Calculated properties

LaPt2Zn2 (I4/mmm); HISS; theoretical VBM–CBM gap: 0.00 eV
(110) Ta₅W₃ surface (P4/mmm), film 9.1 angstroms in thickness; HSE; theoretical VBM–CBM gap: 0.00 eV
baria (F-43m); GGA-PBEsol; theoretical VBM–CBM gap: 2.25 eV [expt.: BaO (rocksalt, Fm-3m): band gap = 4.0 eV]
Ni₂CuAg₅Al₂ (Pm); GGA-PBEsol; theoretical VBM–CBM gap: 0.00 eV
(11-20) MgScCu₂Ga₂ surface (P-3m1), film 6.4 angstroms in thickness; r²SCAN+D3(BJ); theoretical VBM–CBM gap: 0.00 eV
Pb5S2I6 (C2/m), sheet, 2 layers; vdW-DF-cx; theoretical VBM–CBM gap: 1.81 eV [expt.: bulk Pb5S2I6 (C2/m): optical gap = 2.0 eV (single crystal, 298 K, approximate value, reflectance)]
(010) Cd₃S₂Se surface (Fdd2), film 12.5 angstroms in thickness; HSE12; theoretical VBM–CBM gap: 2.62 eV
CrPd2Au (P4/mmm); r²SCAN; theoretical VBM–CBM gap: 0.00 eV
Be6NiO8 (Fm-3m); PBEsol+DMFT; theoretical VBM–CBM gap: 2.50 eV
Y2CI2 (R-3m), sheet, 1 layer; HSE06+D3; theoretical VBM–CBM gap: 1.21 eV
Rh₂Co₃Ni (P3m1); HSE; theoretical VBM–CBM gap: 0.00 eV
(11-20) CaAu₂Al surface (R-3m), film 4.5 angstroms in thickness; HSE; theoretical VBM–CBM gap: 0.00 eV
(010) RbGeF₂Cl surface (P2₁/m), film 12.0 angstroms in thickness; r²SCAN-L; theoretical VBM–CBM gap: 3.86 eV
(110) Zr₃Ti₂Zn surface (P4/mmm), film 4.3 angstroms in thickness; LDA; theoretical VBM–CBM gap: 0.00 eV
(100) Ru₃Ir surface (Pmmn), film 6.4 angstroms in thickness; GGA-PBEsol; theoretical VBM–CBM gap: 0.00 eV
VTlF₂, (11-20)-oriented slab, thickness: approx. 10 Å, indexing: ordered cell, substitution: In for outermost Tl; HSE; theoretical VBM–CBM gap: 0.00 eV